First-principles data

Crystal; Symmetry; Theory; Remark; Energy of mixing from BaCa4Te5 and BaSr4Te5 in the C2/m structure [meV/atom]
ordered Ba₀.₂Sr₀.₄Ca₀.₄Te; C2/m, monoclinic; AM05; doubtful: it includes the strain energy of another functional's geometry; 6.902